Computed values

compound; space group; case; functional; result
monoclinic La2SiO5; C2/c; under biaxial strain of +3% in the (001) plane, other dimensions fixed; r²SCAN; "strain energy 17.34 meV per atom; average in-plane normal stress (+ tensile, − compressive) 5.682 GPa"
tetragonal Y3ZrRh4; P4/mmm; ε_biax = +1% in the (001) plane; PET-OMAD-S (machine-learned potential); "strain energy 1.528 meV per atom; average in-plane normal stress (+ tensile, − compressive) 1.281 GPa"
Rh; Fm-3m; +1% biaxial strain in the (110) plane; SevenNet-0 (machine-learned potential); "strain energy 2.881 meV per atom; average in-plane normal stress (+ tensile, − compressive) 3.221 GPa"
wurtzite GaP; -; under +1.12% shear between [1-100] and [11-20]; GFN1-xTB (tight binding); "strain energy 0.339 meV per atom; shear stress component 0.438 GPa"
In2Al5As6Sb; R3m; +0.75% uniaxial strain along [1-100]; PET-MAD-S 1.6 (machine-learned potential); "strain energy 0.373 meV per atom; σ (uniaxial, tension positive) 0.641 GPa"
Ag5Au2; I4/mmm; +2% biaxial strain in the (100) plane; GGA-PBEsol; "strain energy 8.804 meV per atom; average in-plane normal stress (+ tensile, − compressive) 4.132 GPa"
Pb4STe3; P4/mmm; -1% uniaxial strain along [001]; optPBE-vdW; "strain energy 1.222 meV per atom; σ (uniaxial, tension positive) -1.150 GPa"
orthorhombic PbSiGe2; Amm2; +0.8% uniaxial strain parallel to [100]; PET-OMat-S (machine-learned potential); "strain energy 0.332 meV per atom; σ (uniaxial, tension positive) 0.495 GPa"